Simulation summary

crystal & space group & case & method & result \\
\hline
Na2CrIr2S6 & C2/m & 193Ir Mössbauer spectrum & r2SCAN & Ir Mössbauer isomer shift with respect to iridium metal -0.66 mm/s \\
Ir2MgB2 & I4/mmm, tetragonal & Mössbauer signal from 193Ir nuclei & r2SCAN & Ir Mössbauer isomer shift with respect to iridium metal 0.42 mm/s \\
Cu2IrCa3 & Pnma, orthorhombic & Mössbauer signal from 193Ir nuclei & r2SCAN & Ir Mössbauer isomer shift with respect to iridium metal 1.96 mm/s \\
AuIrNb6 & Pm-3, cubic & Mössbauer signal from 193Ir nuclei & r2SCAN & Ir Mössbauer isomer shift with respect to iridium metal 1.67 mm/s; quadrupole splitting ΔEQ of Ir 0.00 mm/s \\
IrRuFeTa & Pmmm, orthorhombic & Mössbauer signal from 193Ir nuclei & r2SCAN & Ir Mössbauer isomer shift with respect to iridium metal 1.09 mm/s \\
GeIrS & P21/c, monoclinic & Mössbauer signal from 193Ir nuclei & r2SCAN & Ir Mössbauer isomer shift with respect to iridium metal -0.60 mm/s \\
IrVO5 & C2/c & 193Ir Mössbauer spectrum & r2SCAN & Ir Mössbauer isomer shift with respect to iridium metal -0.05 mm/s \\
IrNiVNb & Pmmm, orthorhombic & Mössbauer signal from 193Ir nuclei & r2SCAN & Ir Mössbauer isomer shift with respect to iridium metal 1.69 mm/s \\
La2IrAuC & P4/mmm & 193Ir Mössbauer spectrum & r2SCAN & Ir Mössbauer isomer shift with respect to iridium metal 1.68 mm/s \\
BaIr2Ga2 & I4/mmm & 193Ir Mössbauer spectrum & r2SCAN & Ir Mössbauer isomer shift with respect to iridium metal -0.28 mm/s \\
Bi12Ir4Sr & Im-3, cubic & Mössbauer signal from 193Ir nuclei & r2SCAN+rVV10 & Ir Mössbauer isomer shift with respect to iridium metal -0.67 mm/s \\
Ga3IrSc3 & C2/m, monoclinic & Mössbauer signal from 193Ir nuclei & r2SCAN & Ir Mössbauer isomer shift with respect to iridium metal 1.21 mm/s \\
ScFeIr & Imma & 193Ir Mössbauer spectrum & r2SCAN & Ir Mössbauer isomer shift with respect to iridium metal 1.43 mm/s \\
SmIrSb & Pnma & 193Ir Mössbauer spectrum & r2SCAN & Ir Mössbauer isomer shift with respect to iridium metal -0.10 mm/s \\
Al2IrNb & P4/mmm, tetragonal & Mössbauer signal from 193Ir nuclei & r2SCAN & Ir Mössbauer isomer shift with respect to iridium metal -0.16 mm/s \\
In5IrSc6 & Immm, orthorhombic & Mössbauer signal from 193Ir nuclei & r2SCAN & Ir Mössbauer isomer shift with respect to iridium metal 1.59 mm/s \\
IrAlInO6 & P-31c, trigonal & Mössbauer signal from 193Ir nuclei & r2SCAN & Ir Mössbauer isomer shift with respect to iridium metal 0.79 mm/s \\
IrFeBaP2 & I-4m2, tetragonal & Mössbauer signal from 193Ir nuclei & r2SCAN & Ir Mössbauer isomer shift with respect to iridium metal 0.05 mm/s \\
EuIr3Ge7 & R-3c & 193Ir Mössbauer spectrum & r2SCAN & Ir Mössbauer isomer shift with respect to iridium metal -0.27 mm/s \\
Cu3Ir2Ti4 & P-3m1, trigonal & Mössbauer signal from 193Ir nuclei & r2SCAN & Ir Mössbauer isomer shift with respect to iridium metal 2.41 mm/s \\
SnIrNi2 & P4/mmm, tetragonal & Mössbauer signal from 193Ir nuclei & r2SCAN & Ir Mössbauer isomer shift with respect to iridium metal -0.42 mm/s \\
IrMn2Te6 & P-31m, trigonal & Mössbauer signal from 193Ir nuclei & r2SCAN+rVV10 & Ir Mössbauer isomer shift with respect to iridium metal -0.95 mm/s \\
IrSrB & Cmce, orthorhombic & Mössbauer signal from 193Ir nuclei & r2SCAN & Ir Mössbauer isomer shift with respect to iridium metal 1.87 mm/s \\
AlIrTi4 & C2/m, monoclinic & Mössbauer signal from 193Ir nuclei & r2SCAN & Ir Mössbauer isomer shift with respect to iridium metal 1.64 mm/s \\